First-principles data

PBEsol gives the Y_Zr substitutional defect in the TiN(001)/m-ZrO2(010)/TiN(001) heterostructure with 5.5 O/nm² in excess (distance 2.9 Å to the electrode's outermost atomic plane, interface 1, bonds to 7 O, 9.2×10¹³ cm⁻²) (remark: one site in one model; only its sign was checked against measurements) an electron injection barrier shift (positive = EWF increase) of 0.11 eV.
HSE06 predicts that an O vacancy in a stack of orthorhombic Hf0.5Zr0.5O2 between TiN(111) electrodes with 5.6 more O per nm² (4.1 Å from the electrode's outer plane at interface 1, in the orthorhombic Hf0.5Zr0.5O2, at a site bonded to 2 Hf + 2 Zr, 6.3×10¹³ per cm²) (remark: one site in one model; another form of the defect shifts it differently; includes a false magnetism of the electrode; only its sign was checked against measurements) has an electron injection barrier shift (positive = EWF increase) of 0.22 eV.
r2SCAN predicts that O_N in a stack of (001)-oriented m-HfO2 between (001)-oriented TaN electrodes (at a depth of 4.3 Å into the electrode from interface 1, bonded to 6 Ta, 7.5×10¹³ cm⁻²) (remark: one site in one model; includes a wider rearrangement of the stack; only its sign was checked against measurements) has an electron injection barrier shift (positive = EWF increase) of -0.02 eV.
PBEsol predicts that N on O's site in a stack of monoclinic HfO2(001) between TiN(111) electrodes (1.1 Å from the electrode's outer plane at interface 1, at a site bonded to 2 Hf + 1 Ti, 6.3×10¹³ per cm²) (remark: one site in one model; the defect moves or rebonds away from this site; the oxide holds a little charge at the Fermi level; only its sign was checked against measurements) has an electron injection barrier shift (positive = EWF increase) of -0.02 eV.
HSE06 gives V_O in an W(110)/a-HfO2/W(110) stack with 6.2 extra O atoms per nm² (distance to the outermost electrode plane 3.6 Å, interface 2, in am-HfO2, coordination 4 Hf, sheet density 8.8×10¹³ cm⁻²) (remark: one site in one model; only its sign was checked against measurements) an electron injection barrier shift (positive = EWF increase) of 0.01 eV.
r2SCAN gives interstitial H in a stack of orthorhombic Hf0.5Zr0.5O2 between W(001) electrodes with 6.0 more O per nm² (0.9 Å from the outermost atomic plane of the electrode at interface 2, 7.5×10¹³ cm⁻²) (remark: one site in one model; only its sign was checked against measurements) an electron injection barrier shift (positive = EWF increase) of 0.10 eV.
PBEsol gives Si_Al in the TiN(001)/a-Al2O3/TiN(001) stack with 5.2 excess O per nm² (d = 2.2 Å from the electrode's outermost plane, interface 1, 1 N + 5 O coordination, 8.6×10¹³ cm^-2) (remark: one site in one model; only its sign was checked against measurements) an electron injection barrier shift (positive = EWF increase) of -0.14 eV.
HSE06 predicts that interstitial O in a stack of amorphous SiO2 between TaN(001) electrodes with 4.0 more O per nm² (2.1 Å from the electrode's outer plane at interface 2, 8.0×10¹³ per cm²) (remark: one site in one model; only its sign was checked against measurements) has an electron injection barrier shift (positive = EWF increase) of 0.22 eV.
LAK predicts that Si on Hf's site in a stack of amorphous HfO2 between Ru(0001) electrodes (d = 3.0 Å from the electrode's outermost plane, interface 1, 5 O + 3 Ru coordination, 10.5×10¹³ cm^-2) (remark: one site in one model; includes another atom's leaving its site; includes a wider rearrangement of the stack; only its sign was checked against measurements) has an electron injection barrier shift (positive = EWF increase) of -0.72 eV.
r2SCAN gives F_i in an amorphous-SiO2 stack bounded by Ru(0001) electrodes, with 1.1 more O atoms per nm² (depth in electrode 3.5 Å (from interface 2), sheet density 10.5×10¹³ cm⁻²) (remark: one site in one model; only its sign was checked against measurements) an electron injection barrier shift (positive = EWF increase) of -0.03 eV.
PBEsol predicts that V_O in a monoclinic-HfO2(010) stack between Mo(110) electrodes (d = 2.2 Å from the electrode's outermost plane, interface 2, 2 Hf + 1 Mo coordination, 9.4×10¹³ cm^-2) (remark: one site in one model; only its sign was checked against measurements) has an electron injection barrier shift (positive = EWF increase) of -0.03 eV.
PBEsol predicts that N_i in an amorphous-Al2O3 stack bounded by W(110) electrodes, with 6.2 more O atoms per nm² (1.3 Å from the outermost atomic plane of the electrode at interface 1, 8.8×10¹³ cm⁻²) (remark: one site in one model; the defect moves or rebonds away from this site; includes a wider rearrangement of the stack; another form of the defect shifts it differently; only its sign was checked against measurements) has an electron injection barrier shift (positive = EWF increase) of 0.13 eV.
LAK predicts that O interstitial in a metal–insulator–metal stack of amorphous Al2O3 with Mo(110) electrodes (at interface 1, 3.8 Å from the electrode's outer plane, in amorphous Al2O3, 8.9×10¹³ per cm²) (remark: one site in one model; includes another atom's leaving its site; includes a wider rearrangement of the stack; another form of the defect shifts it differently; only its sign was checked against measurements) has an electron injection barrier shift (positive = EWF increase) of -0.08 eV.
LAK predicts that Cl on O's site in a stack of amorphous HfO2 between Ti3AlC(001) electrodes (d = 1.9 Å from the electrode's outermost plane, interface 1, 1 Al + 2 Hf coordination, 7.2×10¹³ cm^-2) (remark: one site in one model; includes a wider rearrangement of the stack; only its sign was checked against measurements) has an electron injection barrier shift (positive = EWF increase) of -0.02 eV.
r2SCAN predicts that Si on Hf's site in a stack of amorphous HfO2 between Pt(111) electrodes (3.2 Å from the electrode's outer plane at interface 1, in the amorphous HfO2, at a site bonded to 6 O, 9.9×10¹³ per cm²) (remark: one site in one model; another form of the defect shifts it differently; only its sign was checked against measurements) has an electron injection barrier shift (positive = EWF increase) of 0.47 eV.